Computed values

Sr2MgIn8 [P4/mmm]
functional: r²SCAN
ΔH_f: -0.30 eV atom⁻¹

K2Ba2USe6 [C2/m]
functional: r2SCAN+rVV10
EFG V_zz (K): -0.76 ×10²¹ V/m²
quadrupole asymmetry parameter for potassium: 0.73
unsigned quadrupole coupling constant (QCC) of K: 1.11 MHz
highest K NQR frequency: 0.603 MHz
EFG V_zz (Ba): 6.08 ×10²¹ V/m²
quadrupole asymmetry parameter for barium: 0.34

Nb2WCo9 [P4/mmm]
functional: r²SCAN
Nb-site μ_spin magnitude (incl. SOC): 0.31 Bohr magnetons
W-site μ_spin magnitude (incl. SOC): 0.27 Bohr magnetons
net spin moment with SOC: 4.57 μB per formula unit

C2HN3 [Cmc21]
functional: r²SCAN
c-axis electron effective mass: 0.46 mₑ
m_e*[010]: 0.64 mₑ
conduction-band effective mass along a: 0.79 mₑ